Calculated properties

crystal & symmetry & case & theory & remark & result \\
\hline
cubic YAuZnIn intermetallic & F-43m, cubic & - & DFT-LDA & - & formation energy -0.61 eV per atom \\
MgCdHg2Se4 & I-42m & -1.6% uniaxial strain along [100] & HSE06 hybrid DFT & - & lowest optical phonon at the zone centre (negative if imaginary) 26.37 cm⁻¹ \\
cubic Au3Rh intermetallic & Pm-3m, cubic & - & PET-OMat-S (machine-learned potential) & - & volume 16.9 Å³ per atom \\
TiCu2Al & Fm-3m & +1.5% uniaxial strain along [110] & PET-OMat-S (machine-learned potential) & - & energy relative to the unstrained cell 1.353 meV/atom; uniaxial stress, positive in tension 2.175 GPa \\
3R-silver indium oxide & - & uniaxial strain ∥ [11-20]: +2%, transverse dimensions constant & GGA-PBEsol & - & energy relative to the unstrained cell 2.600 meV/atom; uniaxial stress, positive in tension 3.256 GPa \\
tetragonal Nb2PbBaN2O4 & I4mm, tetragonal & - & GGA-PBEsol & - & hole mass (harmonic mean over directions) 0.600 m_e; highest zone-centre vibration of the computed cell 901.2 cm⁻¹ \\
trigonal calcium magnesium oxide Ca2MgO3 & P-3m1, trigonal & - & PBEsol+D3(BJ) & - & bulk modulus 132 GPa \\
rhombohedral ordered Sc0.5Ga0.125Al0.375N & R3m, rhombohedral & - & r2SCAN meta-GGA & without LO-TO splitting & highest zone-center phonon 761 cm⁻¹ \\
tetragonal NaSbW2O8 & I-4, tetragonal & - & HSE06 hybrid DFT & - & density 6.873 g/cm³; mean distance to the nearest neighbour 1.892 Å; lattice constant a 5.230 Å; lattice constant c 11.31 Å; mean distance from the Sb site to its 8 nearest neighbours 2.409 Å \\
orthorhombic Hf2ZrGa3Al6 intermetallic & Fmmm, orthorhombic & pressurized to 6 GPa & HSE06 hybrid DFT & without LO-TO splitting & highest zone-center phonon 363 cm⁻¹ \\
tetragonal beryllium zinc telluride BeZnTe2 & I-42d, tetragonal & - & PET-OMat-S+D3(BJ) (machine-learned potential) & - & lowest optical phonon at the zone centre (negative if imaginary) 62.94 cm⁻¹; mean lattice thermal conductivity at 300 K 15.47 W/(m K); lattice thermal conductivity across the c axis at 300 K 16.00 W/(m K); lattice thermal conductivity along the c axis at 300 K 14.40 W/(m K); mean lattice thermal conductivity at 300 K with a single isotope of each element 16.30 W/(m K) \\
tetragonal MgSc2Zr intermetallic & P4/mmm, tetragonal & - & MACE-MPA-0 (machine-learned potential) & - & shear modulus (Hill average) 31.59 GPa; Young's modulus (Hill average) 78.60 GPa; elastic constant C11 117.7 GPa; elastic constant C12 3.61 GPa; elastic constant C13 42.90 GPa; elastic constant C33 55.25 GPa \\
VNb2W3 & P4/mmm & - & HSE06 hybrid DFT & - & lowest optical phonon at the zone centre (negative if imaginary) 57.30 cm⁻¹ \\
tetragonal Mg2CaNAs & P4/mmm, tetragonal & - & PET-OMat-S+D3(BJ) (machine-learned potential) & - & lowest optical phonon at the zone centre (negative if imaginary) -47.90 cm⁻¹ \\
Hf2NiAg & Fm-3m & - & OFR2 & - & formation energy -0.08 eV per atom \\
orthorhombic gold(II) fluoride (AuF2) & Cmce, orthorhombic & -1% [001] uniaxial strain & HSE06+D3(BJ) & - & density of states within about 0.2 eV of the Fermi level 0.280 states/eV per atom; energy relative to the unstrained cell 0.100 meV/atom; uniaxial stress, positive in tension -0.180 GPa \\